Computed values

When the band of the symmetric Si-Cl stretch of Cl bonded to Si (the 2nd highest in wavenumber of 3 such; one mode per cell) at the reacting site before the step O-H* + O-Si(SiCl3)Cl2* → (O)2Si(SiCl3)Cl* + HCl (earlier: Si2Cl6 binds at O-H and loses Cl as HCl; SiCl3 = trichlorosilyl) on amorphous InGaZnO₄ with a surface OH density of 6.9 nm⁻² (1.2 nm² supercell) is calculated with rev-vdW-DF2 (remark: one small patch, and a learned potential made the glass), the d_avg of the bonds involved in the stretching mode is 2.069 Å.

We ran rev-vdW-DF2 on the band of the C-C stretch of CH bonded to two C and Hf (the lower in wavenumber of 2 such; one mode per cell) at the reacting site after the step O-Hf(C5H5)(NMe2)2* → O-HfH(C5H5)(NMe2)* + MeN=CH2 (earlier: HfCp(NMe2)3 binds at O-H and loses NMe2 as HNMe2) on α-cristobalite SiO2(101) with 4.9 single silanols per nm² (1.6 nm² cell) (remark: the product may have lower forms) and found that its d_avg of the bonds involved in the stretching mode is 1.422 Å.